Computed values

formula; space group; method; theoretical band gap [eV]
Mg2STe; P3m1; LDA; 1.25